Within an optimally tuned hybrid (PBE-based, with a spin-orbit correction), Ca5Zr3F22 (P2_12_12, no. 18) is found to have a theoretical excess of the least direct gap over the band gap, by the optimally tuned hybrid of 0.00 eV.

Within HSE06 with spin-orbit coupling where it matters, at 300 K, silver zinc tin sulfide (I-4, no. 82) is found to have a density-of-states mass of the electrons in HSE06 of 0.19 mₑ.

Within DFT-r2SCAN, MgCd2ZnTe4 (I-42m) is found to have a magnetic moment of 0.00 μB/atom.

Al2SiTe (I-42d) was studied in Boltzmann equation in the hybrid HSE06, where its share of the lattice thermal conductivity that is tunnelling between modes at 300 K by the Boltzmann equation in HSE06 equals 0.67 %, its ratio of the best direction's lattice thermal conductivity to the worst's at 300 K by the Boltzmann equation in HSE06 equals 1.09, its lattice thermal conductivity in its worst direction at 300 K by the Boltzmann equation in HSE06 equals 14.99 W/(m K), its mean width of the phonons, as a share of their frequency, in HSE06 at 300 K equals 0.7 % and its mean lattice thermal conductivity at 300 K by the Boltzmann equation in HSE06 equals 15.93 W/(m K).

Within r2SCAN+U, ZnNi9O10 (P-1, no. 2) is found to have a theoretical band gap of 3.04 eV.

In2Sn5Bi2 (C2/m, no. 12) was studied in r2SCAN+rVV10, where its density equals 8.18 g/cm³, its energy above competing phases equals 162 meV/atom, its cohesive energy equals 2.94 eV/atom and its states at Fermi level equals 0.46 per eV per atom.

Zr4Co7Ge6 (Im-3m) was studied in DFT-r2SCAN, where its formation energy equals -0.54 eV/atom.

Within DFT-HSE06, kesterite Cu2BeSnSe4 is found to have a theoretical band gap of 1.23 eV.

CaIn2P2 (P63/mmc) was studied in phonons at Γ and the response to a field (r2SCAN+rVV10), where its static permittivity, as AMSET was given it equals 16.6 and its polar phonon's effective energy equals 40 meV.

Within DFT-r2SCAN, Ca4Al2Si2O11 (C2, no. 5) is found to have a volume of 10.8 Å³/atom.

Within DFT-r2SCAN, AuV2S4 (Imm2, no. 44) is found to have a magnetic moment of 0.00 μB/atom.

Within r2SCAN, for the best-conducting or the mean polarisation, Nb3Mo3Al2 (R32, no. 155) (remark: above a zero of ε1 at 1.58 eV that is too damped to count) is found to have an energy of the lowest plasmon for the best-conducting or the mean polarisation of 20.28 eV.

SrSn2O5 (Cmce, no. 64) was studied in DFT-HSE06, where its theoretical least direct gap equals 3.15 eV and its theoretical band gap with spin-orbit coupling equals 3.15 eV.

eta-Hf3N2 (R-3m, no. 166) was studied in isotropic Eliashberg theory in r2SCAN, where its superconducting temperature by isotropic Eliashberg theory equals 0.0 K.

Ba3Ir2O9 (R-3c, no. 167) was studied in DFT-HSE06, where its theoretical least direct gap equals 2.35 eV and its theoretical band gap with spin-orbit coupling equals 2.13 eV.

BaZnO2 (P3121) was studied in r2SCAN+rVV10, where its density equals 5.88 g/cm³, its energy above competing phases equals 7 meV/atom and its cohesive energy equals 4.71 eV/atom.

Within AMSET without the carriers' screening of phonons (r2SCAN's bands fitted to HSE06's, with spin-orbit coupling), Ag2CdSiS4 (Pc) (temperature: 600, bands: hse06, carriers: electrons, doping: 19) is found to have a Seebeck coefficient with 10¹⁹ electrons per cm³ at 600 K by AMSET of -209 μV/K, a peak power factor with electrons at 600 K by AMSET of 3.7 μW/(cm K²), a peak power factor with electrons at 600 K by AMSET along the best axis of 4.0 μW/(cm K²), a ratio of the best axis's peak power factor with electrons at 600 K by AMSET to the worst axis's at that doping of 1.1 and a peak figure of merit with electrons at 600 K for an assumed lattice of 0.19.

Within Boltzmann equation in r2SCAN, KCuZrTe3 (P21/m) is found to have a share of the lattice thermal conductivity that is tunnelling between modes at 300 K by the Boltzmann equation in r2SCAN of 19.58 %, a ratio of the lattice thermal conductivity in r2SCAN at 300 K in the best direction to that in the worst of 3.8, a lattice thermal conductivity in r2SCAN at 300 K in the worst direction of 0.35 W/(m K), a mean width of the phonons, as a share of their frequency, in r2SCAN at 300 K of 4.7 % and a mean lattice thermal conductivity at 300 K by the Boltzmann equation in r2SCAN of 0.79 W/(m K).

CaMn2O4 (Pbcm, no. 57) was studied in time-dependent r2SCAN, where its main peak of electron energy loss by TDDFT equals 36.4 eV.

Within r2SCAN, of the electrons alone, at long wavelengths, La3Ga5ZrO14 (P321, no. 150) is found to have a birefringence of 0.027 and a refractive index of 1.966.

Within DFT-r2SCAN, Rb2Mn3Te4 (Ibam, no. 72) is found to have a largest atomic moment of 4.33 μB, a magnetisation of 0.00 T and a lead of parallel spins over the best other order of -205 meV per magnetic atom.

Within DFT-r2SCAN, CaRhSn2 (Cmcm, no. 63) is found to have a shear modulus of 39 GPa and a Young's modulus of 99 GPa.

Tl4MgI6 (Im-3m, no. 229) was studied in DFT-HSE06, where its theoretical band gap equals 3.00 eV.

Within DFT-HSE06, SnV4O12 (C2, no. 5) is found to have a theoretical band gap of 4.21 eV.